Computed values

| compound | space group | theory | CBM effective mass [m_0] |
|---|---|---|---|
| In2SmKBr6 | R3 | r²SCAN+rVV10 | 1.60 |
| C17H16N4 | Pc | r²SCAN+rVV10 | 6.40 |
| Sc2FeBiO6 | R3 | r²SCAN+U | 29.00 |
| Pb5As3O9Cl | P63/m | r2SCAN meta-GGA | 0.63 |
| Al2Mn6Ca7SrO20 | P1 | r²SCAN+U | 0.69 |
| NiTeO4 | P2/m | r²SCAN+U+rVV10 | 0.49 |
| GeAtBr | P3m1 | r²SCAN+rVV10 | 0.26 |
| V2BaLi2O7 | R32 | r2SCAN meta-GGA | 4.20 |